Crystal & Space group & Method & Magnetization M [μB/atom] \\
\hline
ZrTaN2 & No. 166 & DFT (r2SCAN) & 0.00 \\